First-principles data

| compound | space group | system | theory | remark | result |
|---|---|---|---|---|---|
| SrCa2Zn2Si2 | R-3m | (11-20) surface, 6.3 Å film | HSE12s | - | density of states within about 0.2 eV of the Fermi level 0.460 states/eV per atom |
| La2PtPdP2 | P-6m2 | point defect H_{i}⁰, supercell of 24 atoms | SG4 | - | density of states within about 0.4 eV of the Fermi level 0.326 states/eV per atom |
| Ni3O4 | Cmmm | neutral Ni vacancy (site 2 of 2), 28-atom cell | PBEsol+DMFT | - | largest lasting moment of a d shell in the paramagnet 1.582 μB; largest instantaneous moment of a d shell 1.758 μB |
| NbWB | Cmcm | - | DFT-HSE06 | doubtful: it includes the strain energy of another functional's geometry | formation energy -0.61 eV per atom |
| MoSn2O6 | P42/mnm | (001) face, d_slab = 14.6 Å | DFT-HSE06 | - | ionization energy 4.64 eV |
| Ag2Cr2SnS6 | C2/m | (010) surface, 10.7 Å film | DFT-r2SCAN | - | calculated band gap 1.12 eV |
| Ca5ZnO6 | C2/m | - | HISS | - | calculated band gap 6.11 eV |
| chalcopyrite AgGaS2 | I-42d | point defect Pd_{Ag}, 12.5% Pd doping | DFT-r2SCAN | - | net spin moment of the cell 1 μB; largest spin moment on one atom 0.580 μB |
| Ca2VO4 | Pbam | (010) face, d_slab = 13.7 Å | DFT-PBEsol | - | ionization energy 2.26 eV |
| tetragonal YSi2 | - | point defect Sr_{Y}, site fraction 1/10 | DFT-PBEsol | - | density of states within about 0.4 eV of the Fermi level 0.429 states/eV per atom |
| Fr2VOF5 | I4mm | point defect S_{O}, site fraction 1/4 | GAM | doubtful: it includes the strain energy of another functional's geometry | substitution energy 2.63 eV |
| CaPt2Ga2 | P4/nmm | point defect Pt_{Ca}⁰, pure-element reservoirs, 30-atom supercell | DFT (LDA) | doubtful: it includes the strain energy of another functional's geometry | formation energy 3.38 eV |
| Ba2TiSnO6 | Fm-3m | point defect V_{Ti}⁰, supercell of 40 atoms | DFT-PBEsol | doubtful: the moment doesn't fit the electron count, so bands are partly filled on this k-mesh | net spin moment of the cell 3.463 μB; largest spin moment on one atom 0.332 μB |
| Hg2Zn7CdS4Se6 | Cm | - | DFT-r2SCAN | - | formation energy -0.72 eV per atom |
| Ge5Si7 | P2 | point defect Al_{Ge} (site 1 of 3), site fraction 1/10 | DFT-r2SCAN | - | lattice constant a 5.523 Å; lattice constant b 5.536 Å; lattice constant c 8.781 Å; mean distance from the doped site to its 4 nearest neighbours 2.445 Å; change in volume per atom 0.566 % |
| Ga2Al4As3Sb3 | P3m1 | point defect V_{As}⁰ (next to 4 Al), pure-element reservoirs, 48-atom supercell | DFT (LDA) | doubtful: it includes the strain energy of another functional's geometry | formation energy 3.66 eV |
| Zn6S5Se | Pm | point defect S_{i}⁰, pure-element reservoirs, 24-atom supercell | DFT-PBEsol | - | formation energy 2.36 eV |
| TiNb2Sn | P42/mmc | - | DFT-PBEsol | - | density of states within about 0.4 eV of the Fermi level 1.232 states/eV per atom |
| Sc3CoZn2 | P4/mmm | point defect V_{Sc}⁰ (next to 4 Co, 6 Sc and 4 Zn), pure-element reservoirs, 24-atom supercell | DFT-PBEsol | - | formation energy 2.37 eV |
| Mg5Al9 | R-3m | neutral Mg-on-Al antisite (site 1 of 3), 56-atom cell, Mg-rich | DFT-HSE06 | doubtful: it includes the strain energy of another functional's geometry | formation energy 0.29 eV |
| As5Te7I | P1 | point defect V_{As}⁰ (site 4 of 5), pure-element reservoirs, 26-atom supercell | rev-vdW-DF2 | - | formation energy 1.61 eV |
| SrZn2InGa | I4mm | - | DFT-HSE06 | - | density of states within about 0.4 eV of the Fermi level 0.307 states/eV per atom |
| Ta5W4Cu | P4/mmm | - | EAM (force field) | without LO-TO splitting | highest zone-center phonon 195 cm⁻¹ |
| TiNb | Pm-3m | - | PBEsol+DMFT | - | largest lasting moment of a d shell in the paramagnet 0.278 μB; largest instantaneous moment of a d shell 1.793 μB; mass enhancement of the quasiparticles 1.204 |